DFT results

## Nb3 Te4 (No. 176)
r2SCAN+SOC results
mean density of states in a window of roughly ±0.4 eV centred on E_F: 0.413 states/eV per atom

## Cd2 Cu1 Ti6 (No. 69)
LDA (VWN) results
mean density of states in a window of roughly ±0.4 eV centred on E_F: 0.905 states/eV per atom